r²SCAN run on a Ga vacancy near the interface of amorphous Al2O3 on amorphous InGaZnO4, 2.2 Å into the amorphous InGaZnO4 from interface 1 (remark: one site in one model; shallow levels aren't counted; includes a wider rearrangement of the stack) finished: thermodynamically stable charge state with EF at the valence band maximum of amorphous InGaZnO4 = 3 e, stable charge q with the Fermi energy at the amorphous InGaZnO4 conduction-band edge = -3 e
r²SCAN run on V_O + NH near the interface of a-SiO2 on a-InGaZnO4 (model no. 2), distance from interface 1 into the amorphous InGaZnO4: 2.3 Å (remark: one site in one model; shallow levels aren't counted; the passivant doesn't stay bonded at the defect; the defect moves or rebonds away from this site; includes a wider rearrangement of the stack; a more oxidized form may be more stable) finished: thermodynamically stable charge state with EF at the valence band maximum of amorphous InGaZnO4 = 6 e